Relaxed structures from a DFT study of these cases:
- an O vacancy with added 2 H near the interface of amorphous SiO2 on β-Ga2O3(-201)
- an O vacancy near the interface of amorphous SiO2 on β-Ga2O3(-201)

They can include metastable forms and reference structures, such as a clean host or a free molecule. Learned potentials proposed many of the starting structures, and made any amorphous part.

A periodic cell (Ga60H2O155Si33, charge +4), relaxed in r2SCAN:
250
Lattice="10.5862 0 0 0.3246 10.5813 0 0 0 27.0751" pbc="T T T"
Ga 8.012 0.583 0.344
Ga 4.113 6.814 0.318
Ga 10.292 2.874 0.572
Ga 1.784 4.747 0.646
O 9.797 1.097 0.82
O 3.532 5.148 0.871
O 5.845 7.151 0.898
O 8.076 9.381 0.865
O 8.992 6.501 0.998
O 1.429 3.034 1.141
O 2.066 0.333 1.227
Ga 6.402 8.822 1.247
O 10.769 8.875 1.238
O 6.972 1.609 1.414
O 6.323 4.461 1.444
O 3.059 7.981 1.388
O 4.129 2.362 1.466
O 5.162 10.087 1.503
O 9.116 3.819 1.569
O 0.875 5.941 1.693
Ga 0.169 0.082 2.24
Ga 4.584 4.068 2.193
Ga 9.057 8.461 2.241
Ga 5.336 1.195 2.298
Ga 7.468 3.219 2.255
Ga 6.621 6.09 2.304
Ga 2.488 2.083 2.391
Ga 1.484 7.535 2.384
Ga 3.543 9.596 2.369
Ga 9.722 5.439 2.469
O 7.231 7.991 2.956
O 9.542 10.052 3.248
O 0.803 1.509 3.324
O 1.731 9.29 3.293
O 3.5 0.716 3.442
O 5.805 2.858 3.436
O 3.016 3.647 3.423
O 8 5.317 3.434
O 5.124 5.655 3.388
O 10.075 7.282 3.386
O 6.355 0.114 3.652
O 8.514 2.304 3.673
O 4.53 8.557 3.702
O 10.706 4.41 3.765
O 2.31 6.553 3.817
Ga 8.039 0.61 4.11
Ga 10.229 2.691 4.128
Ga 1.859 4.808 4.167
Ga 4.063 6.859 4.187
Ga 6.22 9.031 4.197
Ga 1.607 9.355 5.144
Ga 5.649 3.037 5.228
Ga 9.995 7.268 5.229
Ga 3.466 0.888 5.26
Ga 7.836 5.17 5.253
O 5.115 1.388 5.898
O 7.306 3.538 5.918
O 9.488 5.648 5.948
O 1.052 7.76 5.913
O 3.222 9.824 5.899
O 0.444 10.553 5.925
O 7.918 0.693 6.028
O 10.109 2.795 6.046
O 8.806 8.45 6.021
O 2.317 2.075 6.101
O 4.501 4.189 6.101
O 1.72 4.863 6.077
O 6.674 6.356 6.068
O 3.924 6.987 6.066
O 6.085 9.139 6.06
Ga 0.715 1.515 6.914
Ga 9.452 10.019 6.9
Ga 5.118 5.74 7.035
Ga 2.158 6.585 6.977
Ga 4.332 8.752 7.016
Ga 6.142 0.33 7.082
Ga 8.341 2.425 7.092
Ga 2.939 3.618 7.074
Ga 10.551 4.504 7.069
Ga 7.269 7.896 7.069
O 9.614 1.102 7.984
O 1.11 3.263 8.148
O 3.334 5.37 8.074
O 5.539 7.542 8.066
O 2.836 8.063 8.109
O 7.684 9.667 8.091
O 4.862 10.313 8.114
O 6.81 1.834 8.174
O 8.991 3.935 8.195
O 0.627 6.044 8.151
O 10.453 9.015 8.325
O 1.589 0.471 8.433
O 3.903 2.585 8.415
O 6.081 4.729 8.401
O 8.277 6.859 8.4
Ga 10.021 7.268 8.741
Ga 7.793 5.146 8.833
Ga 1.678 9.218 8.761
Ga 3.377 0.904 8.947
Ga 5.612 3.018 8.897
Ga 10.286 0.563 9.585
Ga 3.11 5.578 9.867
Ga 5.326 7.803 9.861
Ga 7.52 9.95 9.901
Ga 0.904 3.424 9.978
O 4.763 6.148 10.497
O 7 8.22 10.544
O 1.168 9.684 10.54
O 2.559 3.975 10.614
O 4.168 8.968 10.636
O 9.162 10.512 10.629
O 5.937 0.389 10.73
O 2.079 6.886 10.719
O 9.946 7.334 10.658
O 3.096 1.163 10.787
O 0.262 1.869 10.767
O 5.5 3.256 10.807
O 7.575 5.366 10.801
O 10.377 4.64 10.942
Ga 8.216 7.123 11.415
O 8.014 2.657 11.574
Ga 5.582 4.962 11.598
Ga 0.639 6.19 11.66
Ga 10.325 9.174 11.717
Ga 2.837 8.296 11.8
Ga 6.357 1.776 11.91
Ga 3.543 2.796 11.919
Ga 8.812 4.292 11.867
Ga 4.668 10.438 11.902
Ga 1.53 0.712 12.007
Ga 9.099 1.304 12.314
O 8.753 8.595 12.51
O 10.444 0.168 12.741
O 2.954 9.939 12.677
O 4.747 1.559 12.767
O 4.198 4.344 12.842
O 0.797 7.869 12.819
O 1.982 2.304 12.96
O 1.462 5.155 13.015
O 8.836 5.904 12.99
O 3.75 7.212 13.017
O 6.177 5.926 13.14
O 5.732 9.3 13.088
O 7.539 0.723 13.206
O 9.724 3.059 13.407
Ga 7.506 9.524 13.457
Ga 3.143 5.634 13.646
Ga 0.946 3.529 13.779
H 5.989 5.319 13.872
Ga 5.391 7.668 13.855
H 9.211 3.059 14.238
Si 8.429 6.589 14.478
O 7.334 7.805 14.466
Si 0.625 7.908 14.47
O 0.931 9.399 14.948
O 1.708 6.841 15.037
O 9.802 7.282 14.993
O 0.739 4.218 15.453
O 7.932 5.327 15.45
O 4.738 7.28 15.475
O 9.259 0.361 15.671
O 7.8 2.648 15.712
O 3.171 5.127 15.728
Si 1.524 5.513 15.984
O 5.654 4.127 16.126
Si 0.525 10.463 16.1
O 1.136 1.209 16.279
Si 7.268 4.088 16.253
Si 8.14 1.201 16.476
O 3.264 2.784 16.566
Si 4.113 4.134 16.694
Si 4.755 8.122 16.818
O 6.811 0.397 16.901
O 3.827 9.47 16.873
O 6.304 8.538 17.143
Si 2.06 2.024 17.37
O 0.911 6.001 17.358
O 0.564 9.589 17.434
O 8.895 1.676 17.821
O 7.798 4.114 17.909
O 4.118 7.241 18.029
Si 6.688 9.834 18.028
O 4.17 4.663 18.212
O 1.198 3.018 18.323
O 2.863 1.059 18.352
Si 3.73 10.136 18.374
O 9.072 6.269 18.576
O 6.328 6.15 18.658
Si 10.712 6.305 18.75
O 5.306 10.181 18.848
Si 8.343 2.717 18.889
Si 4.704 6.046 18.919
Si 7.734 5.519 19.028
Si 0.949 9.256 18.972
O 7.957 9.556 18.995
O 2.545 9.382 19.206
O 0.545 7.732 19.286
O 6.946 2.293 19.539
Si 0.581 3.55 19.742
O 9.585 3.133 19.775
O 0.591 5.163 19.759
O 10.508 10.197 19.807
Si 8.967 9.864 20.252
O 4.271 6.151 20.44
O 7.694 4.886 20.474
O 8.066 0.566 21.018
Si 6.849 1.607 21.055
O 1.292 3.082 21.078
O 5.418 0.922 21.252
O 9.059 8.628 21.281
O 3.258 10.34 21.71
Si 7.188 4.398 21.983
Si 4.304 5.678 22.014
O 7.254 2.788 22.067
O 5.639 4.771 22.145
Si 4.072 0.866 22.167
O 3.483 2.353 22.157
O 2.94 4.853 22.306
Si 2.269 3.38 22.352
O 0.851 8.848 22.506
Si 9.794 8.729 22.745
Si 2.131 9.825 22.826
O 8.225 5.066 22.995
O 4.463 6.932 23.001
O 1.159 0.629 23.323
O 9.244 10.094 23.439
O 9.282 7.429 23.556
O 4.537 0.543 23.675
O 1.423 3.144 23.731
O 3.048 9.233 24.013
Si 8.247 6.28 24.08
O 6.713 6.674 24.281
Si 0.88 1.768 24.41
Si 5.205 7.221 24.442
O 5.5 8.801 24.726
Si 4.382 9.938 24.651
O 9.885 1.653 24.754
Si 8.974 0.276 24.864
O 8.756 5.755 25.505
O 7.65 0.72 25.644
O 4.26 6.667 25.608
O 1.607 1.473 25.846
O 9.928 9.7 25.844
O 4.054 10.549 26.115
O 0.24 7.224 26.271
O 1.801 9.391 26.328
Si 0.365 8.78 26.647
Si 2.229 0.201 26.657
O 0.148 4.616 26.673
Si 9.797 6.02 26.689

A periodic cell (Ga60H2O155Si33, charge +4), relaxed in r2SCAN:
250
Lattice="10.5862 0 0 0.3246 10.5813 0 0 0 27.0751" pbc="T T T"
Ga 8.04 0.603 0.347
Ga 4.127 6.831 0.361
Ga 10.336 2.887 0.577
Ga 1.815 4.773 0.659
O 9.824 1.115 0.82
O 3.555 5.172 0.934
O 5.867 7.175 0.904
O 8.106 9.403 0.876
O 9.015 6.513 1.002
O 2.086 0.365 1.214
O 1.465 3.065 1.165
Ga 6.427 8.848 1.233
O 10.793 8.893 1.233
O 7.015 1.64 1.423
O 3.07 8.021 1.385
O 4.171 2.397 1.468
O 6.361 4.49 1.456
O 5.187 10.119 1.471
O 9.16 3.834 1.577
O 0.9 5.977 1.686
Ga 0.208 0.1 2.238
Ga 4.626 4.094 2.213
Ga 9.086 8.481 2.243
Ga 5.372 1.219 2.286
Ga 7.513 3.248 2.267
Ga 6.655 6.122 2.31
Ga 2.532 2.111 2.396
Ga 1.505 7.569 2.396
Ga 3.57 9.63 2.358
Ga 9.763 5.458 2.471
O 7.264 8.011 2.956
O 0.851 1.52 3.327
O 1.755 9.331 3.302
O 9.584 10.07 3.251
O 3.553 0.745 3.428
O 5.853 2.888 3.44
O 8.04 5.337 3.431
O 5.171 5.688 3.417
O 10.108 7.304 3.382
O 3.068 3.66 3.451
O 6.394 0.143 3.644
O 8.564 2.327 3.701
O 4.567 8.581 3.67
O 0.167 4.429 3.769
O 2.354 6.576 3.799
Ga 8.083 0.625 4.106
Ga 10.293 2.703 4.139
Ga 1.906 4.837 4.168
Ga 4.095 6.898 4.196
Ga 6.247 9.061 4.184
Ga 3.512 0.944 5.249
Ga 5.691 3.082 5.224
Ga 7.878 5.21 5.242
Ga 10.032 7.312 5.226
Ga 1.629 9.43 5.165
O 5.166 1.437 5.908
O 7.348 3.582 5.928
O 9.527 5.682 5.947
O 1.091 7.806 5.879
O 3.279 9.872 5.855
O 0.156 0.036 6.004
O 7.968 0.706 6.032
O 8.844 8.5 6.002
O 6.109 9.168 6.04
O 2.368 2.135 6.075
O 10.195 2.814 6.054
O 4.57 4.239 6.12
O 1.782 4.926 6.071
O 6.714 6.378 6.08
O 3.948 7.044 6.077
Ga 0.81 1.549 7.017
Ga 8.424 2.436 6.998
Ga 2.993 3.668 7.049
Ga 10.637 4.537 7.036
Ga 5.144 5.806 7.048
Ga 2.186 6.683 7.01
Ga 7.301 7.941 7.03
Ga 4.323 8.814 7.039
Ga 9.505 10.039 6.968
Ga 6.199 0.345 7.058
O 9.594 1.214 8.054
O 1.233 3.324 8.13
O 3.385 5.426 8.081
O 0.667 6.068 8.125
O 5.556 7.583 8.063
O 2.795 8.201 8.11
O 7.7 9.659 8.07
O 4.967 10.34 8.116
O 6.907 1.851 8.194
O 9.081 3.919 8.17
O 10.482 9.018 8.297
O 1.77 0.529 8.352
O 3.974 2.642 8.419
O 6.148 4.783 8.438
O 8.322 6.906 8.362
Ga 7.907 5.173 8.695
Ga 10.073 7.299 8.705
Ga 5.69 3.043 8.831
Ga 1.621 9.409 8.814
Ga 3.475 0.934 8.921
Ga 9.4 1.382 9.856
Ga 3.194 5.599 9.875
Ga 5.315 7.83 9.851
Ga 7.501 9.809 9.886
Ga 1.1 3.426 9.959
O 4.839 6.154 10.48
O 9.152 10.349 10.493
O 0.404 1.869 10.623
O 9.98 7.362 10.627
O 7.013 8.112 10.588
O 4.214 9.007 10.644
O 2.738 3.986 10.688
O 7.797 5.289 10.693
O 2.134 6.866 10.665
O 1.387 9.513 10.689
O 5.983 0.314 10.752
O 3.185 1.177 10.768
O 5.664 3.272 10.803
O 10.492 4.655 10.788
Ga 6.012 5.024 11.232
O 8.296 2.394 11.286
Ga 8.318 7.112 11.458
Ga 0.673 6.226 11.565
Ga 10.323 9.27 11.602
Ga 2.757 8.417 11.709
Ga 6.467 1.743 11.809
Ga 9.027 4.158 11.805
Ga 1.52 0.704 11.869
Ga 3.539 2.756 11.936
Ga 4.683 10.455 11.929
O 8.808 8.641 12.516
O 10.435 0.217 12.684
O 4.846 1.661 12.736
O 2.99 10.024 12.7
O 0.798 7.857 12.808
Ga 9.153 1.439 12.938
O 1.954 2.302 12.897
O 1.381 5.189 12.948
O 8.779 5.859 12.919
O 3.725 7.216 12.886
O 6.041 5.641 13
O 5.712 9.293 13.113
O 7.487 0.756 13.272
O 9.691 3.168 13.307
H 5.385 5.049 13.437
Ga 7.483 9.498 13.398
O 3.899 4.255 13.502
Ga 0.89 3.548 13.703
Ga 5.377 7.563 13.75
Ga 2.906 5.879 13.75
H 3.964 3.641 14.249
O 7.261 7.654 14.3
Si 8.384 6.47 14.433
Si 0.557 7.86 14.433
O 9.741 7.214 14.938
O 1.668 6.763 15.032
O 0.851 9.339 14.96
O 0.84 4.151 15.42
O 4.644 7.197 15.365
O 7.905 5.27 15.456
O 9.263 0.453 15.589
O 7.594 2.596 15.779
Si 1.46 5.457 16.093
Si 0.5 10.466 16.074
O 1.17 1.172 16.226
O 3.074 5.226 16.22
Si 7.191 4.079 16.284
O 5.579 4.223 16.277
Si 8.086 1.181 16.464
O 3.321 2.774 16.589
Si 4.706 7.989 16.752
O 3.775 9.335 16.831
O 6.842 0.238 16.858
Si 4.076 4.153 16.942
O 6.264 8.406 17.056
Si 2.089 1.98 17.328
O 0.592 6.026 17.279
O 0.476 9.638 17.436
O 8.859 1.648 17.8
O 7.779 4.122 17.94
O 4.109 7.108 17.99
Si 6.672 9.685 17.97
O 2.891 0.983 18.276
O 1.232 2.974 18.291
Si 3.708 10.042 18.315
O 4.22 4.54 18.499
O 8.983 6.301 18.717
O 6.293 6.165 18.821
Si 10.615 6.307 18.77
O 5.287 10.045 18.78
Si 8.335 2.703 18.875
Si 4.673 6.027 19.037
Si 0.891 9.255 18.96
O 7.92 9.42 18.971
Si 7.684 5.479 19.115
O 2.495 9.353 19.164
O 0.52 7.723 19.267
O 6.943 2.266 19.523
O 9.606 3.092 19.738
Si 0.597 3.523 19.701
O 0.602 5.138 19.693
O 10.438 10.163 19.819
Si 8.897 9.783 20.243
O 7.693 4.777 20.528
O 4.188 6.265 20.528
O 7.936 0.463 21.002
Si 6.767 1.559 21.015
O 1.318 3.07 21.038
O 5.297 0.935 21.134
O 9.024 8.559 21.282
O 3.173 10.329 21.694
Si 7.127 4.321 22.021
Si 4.019 0.826 22.136
O 7.151 2.706 22.079
O 5.587 4.756 22.123
Si 4.259 5.684 22.064
O 3.433 2.312 22.262
O 2.906 4.834 22.337
Si 2.231 3.363 22.363
O 0.805 8.819 22.527
Si 9.748 8.674 22.749
Si 2.085 9.797 22.838
O 8.143 4.978 23.061
O 4.442 6.905 23.081
O 1.131 0.593 23.374
O 9.173 10.03 23.442
O 9.25 7.357 23.544
O 4.602 0.412 23.579
O 1.323 3.137 23.703
O 3.037 9.2 23.995
Si 8.218 6.225 24.109
O 6.699 6.662 24.34
Si 0.8 1.766 24.405
Si 5.184 7.183 24.519
Si 4.364 9.917 24.636
O 9.8 1.635 24.7
Si 8.922 0.244 24.85
O 5.441 8.758 24.859
O 8.766 5.724 25.528
O 7.612 0.679 25.658
O 4.24 6.587 25.662
O 9.931 9.707 25.838
O 1.499 1.519 25.871
O 3.683 0.08 26.034
O 0.245 7.239 26.259
O 1.805 9.422 26.318
Si 2.201 0.253 26.638
Si 0.375 8.795 26.641
O 0.185 4.631 26.679
Si 9.818 6.027 26.694

A periodic cell (Ga60H2O155Si33, charge +4), relaxed in r2SCAN:
250
Lattice="10.5862 0 0 0.3246 10.5813 0 0 0 27.0751" pbc="T T T"
Ga 4.11 6.827 0.338
Ga 8.024 0.587 0.36
Ga 10.307 2.871 0.591
Ga 1.791 4.754 0.654
O 9.812 1.093 0.825
O 3.538 5.156 0.884
O 5.85 7.159 0.895
O 8.09 9.385 0.879
O 8.988 6.49 1.008
O 1.449 3.038 1.144
O 2.072 0.335 1.227
Ga 6.412 8.828 1.249
O 10.772 8.868 1.244
O 6.994 1.621 1.432
O 3.057 7.998 1.393
O 4.15 2.377 1.474
O 6.337 4.469 1.454
O 5.175 10.099 1.494
O 9.134 3.816 1.589
O 0.88 5.951 1.692
Ga 4.598 4.083 2.203
Ga 0.19 0.081 2.251
Ga 5.352 1.202 2.301
Ga 7.486 3.231 2.281
Ga 6.632 6.101 2.306
Ga 9.067 8.463 2.256
Ga 2.508 2.096 2.398
Ga 1.489 7.545 2.396
Ga 3.555 9.606 2.371
Ga 9.739 5.439 2.481
O 7.242 7.99 2.957
O 0.828 1.511 3.332
O 1.737 9.306 3.308
O 9.565 10.052 3.258
O 3.532 0.728 3.433
O 5.831 2.871 3.449
O 3.034 3.657 3.434
O 8.01 5.311 3.436
O 5.137 5.672 3.399
O 10.083 7.276 3.394
O 6.377 0.119 3.655
O 8.542 2.306 3.708
O 4.549 8.56 3.683
O 0.141 4.409 3.777
O 2.329 6.559 3.805
Ga 8.064 0.605 4.121
Ga 10.265 2.687 4.157
Ga 1.878 4.822 4.18
Ga 4.072 6.875 4.203
Ga 6.231 9.036 4.196
Ga 5.678 3.056 5.236
Ga 10.013 7.273 5.242
Ga 1.618 9.386 5.17
Ga 3.501 0.906 5.253
Ga 7.854 5.185 5.251
O 5.149 1.41 5.91
O 7.335 3.557 5.94
O 1.072 7.77 5.889
O 3.261 9.841 5.868
O 7.956 0.685 6.04
O 9.504 5.643 5.959
O 8.819 8.468 5.993
O 6.091 9.139 6.048
O 0.467 10.57 6.006
O 2.358 2.1 6.078
O 10.165 2.792 6.08
O 4.543 4.219 6.111
O 1.749 4.9 6.084
O 6.686 6.362 6.066
O 3.919 7.016 6.082
Ga 0.798 1.506 7.001
Ga 8.395 2.413 7.033
Ga 2.981 3.641 7.046
Ga 5.122 5.785 7.046
Ga 2.151 6.654 7.032
Ga 7.285 7.909 7.038
Ga 4.309 8.778 7.048
Ga 9.487 9.986 6.968
Ga 6.186 0.325 7.061
Ga 10.605 4.52 7.07
O 9.593 1.153 8.036
O 1.227 3.275 8.109
O 3.349 5.398 8.086
O 5.53 7.545 8.065
O 2.78 8.166 8.128
O 7.696 9.646 8.054
O 4.954 10.309 8.114
O 6.877 1.837 8.197
O 0.629 6.047 8.158
O 9.053 3.893 8.251
O 10.46 8.952 8.328
O 1.745 0.492 8.373
O 3.975 2.616 8.434
O 6.127 4.761 8.411
O 8.308 6.867 8.363
Ga 7.854 5.164 8.753
Ga 10.034 7.249 8.837
Ga 1.599 9.36 8.835
Ga 3.468 0.901 8.911
Ga 5.685 3.045 8.879
Ga 9.488 1.176 9.827
Ga 1.2 3.342 9.924
Ga 3.169 5.591 9.882
Ga 5.314 7.761 9.867
Ga 7.483 9.769 9.87
O 4.828 6.078 10.473
O 7.017 8.093 10.495
O 9.161 10.203 10.495
O 0.416 1.835 10.628
O 5.973 0.302 10.723
O 2.791 3.939 10.658
O 2.106 6.856 10.694
O 4.226 8.971 10.651
O 1.35 9.462 10.72
O 3.177 1.152 10.766
O 10.652 4.615 10.773
O 7.83 5.18 10.801
O 9.865 7.246 10.774
O 5.754 3.299 10.863
O 8.338 2.199 11.125
Ga 9.091 3.89 11.316
Ga 5.855 5.048 11.554
Ga 8.055 7.048 11.649
Ga 0.681 6.218 11.657
Ga 2.769 8.4 11.706
Ga 10.269 9.151 11.658
Ga 6.452 1.716 11.781
Ga 1.515 0.666 11.882
Ga 3.559 2.737 11.921
Ga 4.691 10.434 11.916
O 8.723 8.592 12.598
O 10.406 0.203 12.674
O 4.842 1.643 12.734
O 6.491 6.376 12.671
O 2.996 10.011 12.701
Ga 9.163 1.462 12.88
O 1.956 2.321 12.893
O 3.75 7.262 12.911
O 0.726 7.864 12.885
O 1.585 5.191 12.978
O 9.646 3.272 13.104
O 4.339 4.439 13.079
O 5.758 9.376 13.138
O 7.496 0.834 13.28
O 8.984 5.949 13.404
Ga 7.513 9.575 13.532
Ga 0.877 3.594 13.625
H 8.995 4.985 13.568
Ga 5.454 7.634 13.686
H 4.796 3.94 13.776
Ga 3.105 5.879 13.842
Si 0.588 7.974 14.517
O 7.324 7.919 14.624
Si 8.421 6.75 14.8
O 0.953 9.472 14.939
O 1.654 6.84 15.058
O 0.655 4.224 15.336
O 4.711 7.23 15.322
O 9.795 7.485 15.254
O 9.241 0.478 15.579
O 7.875 5.454 15.682
O 7.657 2.683 15.763
O 3.08 5.143 15.817
Si 1.414 5.472 15.979
Si 0.488 10.524 16.076
O 5.572 4.186 16.169
O 1.103 1.253 16.271
Si 7.19 4.131 16.323
Si 8.079 1.233 16.449
O 3.234 2.793 16.578
Si 4.725 8.045 16.705
O 6.814 0.309 16.834
Si 4.048 4.154 16.768
O 3.799 9.397 16.79
O 6.263 8.455 17.093
O 0.756 5.922 17.336
Si 2.038 2.019 17.377
O 0.453 9.651 17.409
O 8.832 1.663 17.807
O 4.083 7.154 17.914
O 7.724 4.103 17.97
Si 6.661 9.758 17.97
O 2.852 1.006 18.294
O 1.189 3.003 18.347
O 4.111 4.625 18.302
Si 3.699 10.074 18.289
O 8.984 6.274 18.617
O 6.264 6.141 18.742
Si 10.622 6.285 18.749
O 5.272 10.117 18.771
Si 8.289 2.691 18.899
Si 4.636 6.048 18.94
Si 0.886 9.254 18.924
O 7.914 9.5 18.968
Si 7.67 5.498 19.087
O 2.493 9.341 19.112
O 0.493 7.723 19.209
O 6.892 2.257 19.54
O 9.546 3.091 19.768
Si 0.533 3.538 19.751
O 0.523 5.153 19.76
O 10.457 10.167 19.804
Si 8.912 9.821 20.238
O 4.169 6.219 20.447
O 7.68 4.84 20.518
O 7.997 0.519 21.004
Si 6.776 1.559 21.046
O 1.229 3.078 21.093
O 5.345 0.866 21.208
O 9.013 8.59 21.272
O 3.187 10.303 21.685
Si 7.121 4.351 22.007
Si 4.244 5.685 22.007
Si 4.003 0.831 22.133
O 3.431 2.327 22.115
O 7.153 2.737 22.074
O 5.576 4.768 22.092
O 2.895 4.836 22.299
Si 2.229 3.361 22.351
O 0.796 8.816 22.512
Si 9.738 8.69 22.745
Si 2.078 9.793 22.824
O 8.145 4.994 23.046
O 4.421 6.914 23.016
O 1.124 0.604 23.321
O 9.184 10.05 23.445
O 9.226 7.376 23.535
O 4.479 0.524 23.64
O 1.4 3.117 23.736
O 3.009 9.207 24.002
Si 8.2 6.237 24.101
O 6.67 6.646 24.306
Si 0.843 1.742 24.41
Si 5.169 7.212 24.453
Si 4.343 9.925 24.632
O 9.845 1.628 24.73
O 5.47 8.796 24.701
Si 8.942 0.248 24.865
O 8.736 5.736 25.522
O 4.222 6.681 25.625
O 7.63 0.694 25.663
O 1.565 1.454 25.849
O 9.926 9.688 25.84
O 4.03 10.55 26.093
O 0.221 7.215 26.267
O 1.794 9.376 26.334
Si 2.212 0.192 26.658
O 0.148 4.611 26.681
Si 9.787 6.008 26.699
Si 0.356 8.768 26.653
